Simulation summary

With r2SCAN ΔSCF, we obtain for an O atom (neighbours In at 2.16 Å (which has 6 O), In at 2.17 Å (6 O), In at 2.25 Å (5 O), In at 2.45 Å (6 O)) in amorphous InGaZnO_x (In/Ga/Zn molar ratio 4/1/1) (sample 3, generated by quenching, no defect introduced) (remark: not checked against measurements; a learned potential made the glass) an O 1s XPS binding energy shift vs. the mean over O atoms in the defect-free film of -0.17 eV. Calculations on an O atom (bonded to H and C, and to Zr of the surface; donating an H bond to O) of intact adsorbed acetylacetone (enol) on bare, unpassivated (1̄11) surface of the monoclinic polymorph of ZrO₂ (adsorbate coverage of 0.75 per nm²) with HSE06 ΔSCF on r2SCAN+rVV10 geometries (remark: not checked against measurements; at best metastable, as a reacted form is lower) yield a core-level O 1s binding-energy shift (relative to O bonded to H and C in gaseous Hacac) of -0.84 eV. Calculations on an O atom (neighbours Zn at 1.91 Å (which has 4 O), Zn at 2.04 Å (5 O), Zn at 2.06 Å (4 O), In at 2.14 Å (6 O)) in amorphous InGaZnO4 of low density (5.53 g/cm³) (defect-free, quenched sample 1) with r2SCAN ΔSCF (remark: not checked against measurements; a learned potential made the glass) yield an O 1s XPS binding energy shift vs. the mean over O atoms in the defect-free film of 0.18 eV. With HSE06 ΔSCF on r2SCAN geometries, we obtain for a Ruᵢ center in monoclinic hafnium oxide in P2₁/c (charge 0, atom: O with 1 Ru at 2.08 Å and 3 Hf at 2.08 to 2.21 Å, 2.1 Å from the defect) (remark: such values missed their lab check) an O 1s core-level shift relative to the same site in the perfect crystal of 0.45 eV and an O 1s BE shift referenced to the mean over O sites in the pristine host of 0.19 eV. Calculations on an O atom (neighbours Zn at 2.01 Å (which has 3 O), In at 2.07 Å (5 O), In at 2.08 Å (5 O); 3.13 Å from the defect) at an O vacancy holding one H (charge -1; as H on metal; the missing O was bonded to 1 Ga and 3 Zn; nearest metals Ga at 1.7 Å, Zn at 2.0 Å, Zn at 2.7 Å, Zn at 3.1 Å and Zn at 3.2 Å) in amorphous InGaZnO_x (In/Ga/Zn molar ratio 1/3/6) with HSE06 ΔSCF on r2SCAN geometries (remark: not checked against measurements; a learned potential made the glass; it may ionize in a larger cell; metals trap two of the electrons, and in HSE06 such forms are almost never as stable as charge +1; without the cell's charged background, about 0.2 eV higher per unit of positive charge) yield an O 1s XPS binding energy shift vs. the mean over O atoms in the defect-free film of -1.09 eV. With HSE06 ΔSCF on r2SCAN geometries, we obtain for an O atom (neighbours Ga at 1.86 Å (which has 4 O), Ga at 1.96 Å (4 O), In at 2.27 Å (5 O), In at 2.57 Å (6 O); 2.08 Å from the defect) at an O vacancy (charge 0; the missing O was bonded to 1 In, 2 Ga and 1 Zn; nearest metals In at 1.7 Å, Ga at 2.0 Å, Zn at 2.1 Å, Ga at 2.2 Å and In at 3.7 Å) in amorphous InGaZnO_x (In/Ga/Zn molar ratio 3/1/2) (remark: not checked against measurements; a learned potential made the glass; it may ionize in a larger cell) an O 1s XPS binding energy shift vs. the mean over O atoms in the defect-free film of 0.27 eV. With PBEsol ΔSCF on r2SCAN geometries, we obtain for an O atom (bonded to 4 Al at 1.79 to 2.16 Å; 3.9 Å into the amorphous Al2O3 from the electrode's outer plane) in a stack of a-Al₂O₃ between two TiN(001) contacts (5.2 extra O/nm²) (remark: atoms' shifts narrowly missed their lab check; one small model of the interface; the stack has a lower, rebuilt form; the shift's zero is unsure by a few tenths of an eV) an O 1s core-level shift with respect to the mean binding energy in a-Al₂O₃ 3–5.5 Å from the metal of 0.98 eV, an O 1s core-level shift in the initial-state approximation with respect to the mean line in the amorphous Al₂O₃ between 3 and 5.5 Å from the metal of 1.09 eV and a screening contribution to the O 1s binding energy shift relative to the average at 3–5.5 Å from the metal in amorphous Al₂O₃ of -0.11 eV. With r2SCAN ΔSCF, we obtain for an O atom (of a hydroxyl; neighbours Zn at 1.97 Å (which has 4 O), Zn at 2.17 Å (5 O), Zn at 2.37 Å (5 O); H at 0.985 Å; 0.98 Å from the defect) at interstitial H (charge -1; as a hydroxyl; nearest metals Zn at 2.3 Å, Zn at 2.4 Å, Zn at 2.5 Å, Zn at 2.7 Å and Zn at 2.9 Å) in amorphous In-Zn mixed oxide with a molar In-to-Zn ratio of 1:3 (remark: a learned potential made the glass; it may ionize in a larger cell; metals trap two of the electrons, and in HSE06 such forms are almost never as stable as charge +1; includes a lasting rearrangement of the glass; without the cell's charged background, about 0.2 eV higher per unit of positive charge) an O 1s XPS binding energy shift vs. the mean over O atoms in the defect-free film of 0.16 eV. Calculations on an O atom (bonded to 2 Hf at 1.92 to 1.94 Å with an angle of 154°; 0.6 Å into the monoclinic HfO2 from the interface) in a stack of monoclinic HfO₂(001)/amorphous SiO₂ stack with PBEsol ΔSCF on HSE06 geometries (remark: atoms' shifts narrowly missed their lab check; one small model of the interface) yield an O 1s CLS vs. the average BE in the m-HfO₂ interior of -0.62 eV, an initial-state part of the O 1s shift (relative to the mean line inside the monoclinic HfO2) of -0.71 eV and a final-state (screening) part of the O 1s shift (relative to the mean line inside the monoclinic HfO2) of 0.09 eV. Calculations on an O atom (of a hydroxyl; neighbours In at 2.21 Å (which has 6 O), In at 2.25 Å (5 O); H at 0.977 Å; 0.98 Å from the defect) at interstitial H (charge +1; as a hydroxyl; nearest metals Ga at 2.4 Å, In at 2.6 Å, In at 2.7 Å, In at 2.9 Å and In at 3.0 Å) in amorphous InGaZnO_x (In/Ga/Zn molar ratio 1/2/1) with r2SCAN ΔSCF (remark: a learned potential made the glass; without the cell's charged background, about 0.2 eV higher per unit of positive charge) yield an O 1s XPS binding energy shift vs. the mean over O atoms in the defect-free film of 0.75 eV. With r2SCAN ΔSCF on r2SCAN+rVV10 geometries, we obtain for an O atom (in Cl3H2HfO3Sn; bonded to H, Sn and Hf) of the adsorbed product of the step Sn-O-H* + HfCl4 → Sn-O-HfCl3* + HCl (earlier: SnCl4 binds at O-H and loses Cl as HCl, then H2O replaces the grafted group's Cl with OH, releasing HCl (three times)) on silanol-terminated SiO₂ (α-cristobalite, (101) face) with 4.9 single ≡Si–OH sites per nm² (adsorbate coverage of 0.61 per nm²) (remark: not checked against measurements; the product may have lower forms) an O 1s BE shift from O with 2 bonded H neighbors in H₂O vapor of -1.36 eV, an initial-state contribution to the oxygen 1s chemical shift from oxygen with 2 bonded hydrogen neighbours in H₂O vapour of 1.35 eV and a core-hole screening part of the O 1s CLS relative to O coordinated to 2 H in an isolated H₂O molecule of -2.71 eV. With HSE06 ΔSCF on r2SCAN geometries, we obtain for an O atom (of a hydroxyl; neighbours In at 2.14 Å (which has 6 O), In at 2.24 Å (6 O), In at 2.31 Å (5 O); H at 0.971 Å; 0.97 Å from the defect) at interstitial H (charge -1; as a hydroxyl; nearest metals In at 2.4 Å, In at 2.7 Å, In at 2.7 Å, In at 2.8 Å and In at 3.0 Å) in amorphous In-Ga mixed oxide with a molar In-to-Ga ratio of 1:2 (remark: a learned potential made the glass; it may ionize in a larger cell; metals trap two of the electrons, and in HSE06 such forms are almost never as stable as charge +1; includes a lasting rearrangement of the glass; without the cell's charged background, about 0.2 eV higher per unit of positive charge) an O 1s XPS binding energy shift vs. the mean over O atoms in the defect-free film of 0.89 eV.